When the (100) surface of Cs5Sr2BiSb2 in I4mm (6.0 Å film) is calculated with DFT (PBE) (remark: doubtful: the cells may differ in a second way, such as a distortion that only some of them made, so their differences needn't come from the stated change), the film thickness (nucleus to nucleus) is 9.367 Å. When the neutral V(Ge) defect in SiGe in R-3m (periodic cell with 52 atoms) is calculated with hybrid DFT (HSE06), the cell spin magnetic moment is 0.003 μB and the maximum site-projected spin moment is 0.001 μB.